compound & space group & functional & density of states within about 0.4 eV of the Fermi energy [states/eV per atom] \\
\hline
titanium tantalum niobium oxide (TiTa$_2$NbO$_8$) & Cmmm, no. 65 & r²SCAN & 0.529 \\